Computed values

An O atom (neighbours Ga at 1.93 Å (which has 4 O), Ga at 2.00 Å (6 O), In at 2.23 Å (5 O), In at 2.55 Å (5 O); 2.48 Å from the defect) at an O vacancy (charge 0; the missing O was bonded to 1 In, 1 Ga and 2 Zn; nearest metals Zn at 1.8 Å, Ga at 1.9 Å, In at 2.0 Å, Zn at 2.5 Å and Zn at 3.7 Å) in melt-quenched amorphous InGaZnO₄ (quench rate 270 K/ps) was studied in r²SCAN with half a core hole (remark: such values missed their lab check; a learned potential made the glass), where its O K-edge onset energy relative to that of the same atom in the defect-free cell equals -0.78 eV and its E_centroid(with defect) − E_centroid(without defect) for the same atom's O K-edge absorption equals -0.58 eV.